formula; space group; theory; result
WRh₃; Pmmn, #59; DFT-r2SCAN; "dNN(Rh–Rh) 2.67 Å; nearest-neighbour W–Rh distance 2.68 Å"
Ti2VSi2; P4/mbm; DFT-r2SCAN; "dNN(Si–Si) 2.36 Å; nearest-neighbour Ti–Si distance 2.51 Å; nearest-neighbour V–Si distance 2.53 Å"
Ba3CoScO6; R-3c; r²SCAN+U; "nearest-neighbour Co–O distance 1.98 Å; nearest-neighbour Sc–O distance 2.14 Å; nearest-neighbour Ba–O distance 2.66 Å"
ordered V₃Ga₀.₅Al₀.₅; Amm2, #38; DFT-r2SCAN; "dNN(V–V) 2.56 Å; nearest-neighbour V–Al distance 2.57 Å; nearest-neighbour V–Ga distance 2.58 Å"
Sm₂Fe₂O₃Se₂; I4/mmm, #139; DFT-r2SCAN; "nearest-neighbour Fe–O distance 1.99 Å; nearest-neighbour Sm–O distance 2.30 Å; nearest-neighbour Fe–Se distance 2.71 Å"
MgNi₂Ga₅; Immm, #71; DFT-r2SCAN; "nearest-neighbour Ni–Ga distance 2.32 Å; nearest-neighbour Mg–Ni distance 2.86 Å"
Ca2Co2O5; P2/c; r²SCAN+U; "nearest-neighbour Co–O distance 1.80 Å; nearest-neighbour Ca–O distance 2.30 Å"
NiRu4Ga5; P4/mmm; DFT-r2SCAN; "nearest-neighbour Ni–Ga distance 2.54 Å; nearest-neighbour Ru–Ga distance 2.55 Å"
NaTlFe₂Br₈; C2/m, #12; r²SCAN+U+rVV10; "nearest-neighbour Fe–Br distance 2.33 Å; nearest-neighbour Na–Br distance 2.88 Å; nearest-neighbour Tl–Br distance 3.30 Å"
K3Ho3US8; R-3m; r²SCAN+rVV10; "nearest-neighbour U–S distance 2.72 Å; nearest-neighbour Ho–S distance 2.73 Å; nearest-neighbour K–S distance 3.18 Å"
Na2PbCeBr8; P2/m; r²SCAN+rVV10; "nearest-neighbour Ce–Br distance 2.78 Å; nearest-neighbour Na–Br distance 2.83 Å; nearest-neighbour Pb–Br distance 2.91 Å"
C₄H₈N₂OS; P2₁/c, #14; r²SCAN+rVV10; "nearest-neighbour H–N distance 1.01 Å; nearest-neighbour C–H distance 1.09 Å; nearest-neighbour C–O distance 1.23 Å; nearest-neighbour C–N distance 1.32 Å; nearest-neighbour C–S distance 1.68 Å"
Y₈Ge₃PTe₄; R3̄m, #166; r²SCAN+rVV10; "nearest-neighbour Y–Ge distance 2.87 Å; nearest-neighbour Y–P distance 2.87 Å; nearest-neighbour Y–Te distance 3.13 Å"
CsPuWO₆; Imma, #74; DFT-r2SCAN; "nearest-neighbour W–O distance 1.91 Å; nearest-neighbour Pu–O distance 2.10 Å; nearest-neighbour Cs–O distance 3.30 Å"
CdInF₅; C2/c, #15; DFT-r2SCAN; "nearest-neighbour In–F distance 2.04 Å; nearest-neighbour Cd–F distance 2.14 Å"
palladium phosphide sulfide; Pca2₁, #29; DFT-r2SCAN; "nearest-neighbour P–S distance 2.10 Å; nearest-neighbour Pd–P distance 2.40 Å"